DFT results

A neutral Se vacancy (site 3 of 4) in Hf3Zr2S6Se4 (P3m1) (45-atom cell) was studied in HLE16, where its cell spin magnetic moment equals 1.998 μB and its maximum site-projected spin moment equals 0.552 μB.
InGa2Al3SbP5 (R3) was studied in r2SCAN, where its effective mass of electrons equals 0.15 m_e.
The (101) facet of YbPb (P4/mmm) (d$_{slab}$ = 5.5 Å) was studied in r2SCAN+D3(BJ) (remark: doubtful), where its D(E) averaged from about 0.2 eV below to about 0.2 eV above E$_{F}$ equals 0.472 states/eV per atom.
Within PBEsol, the (010) facet of scandium niobate (C2/c) (d$_{slab}$ = 15.7 Å) (remark: doubtful: the cells may differ in a second way, such as a distortion that only some of them made, so their differences needn't come from the stated change) is found to have a VBM depth below vacuum of 6.83 eV.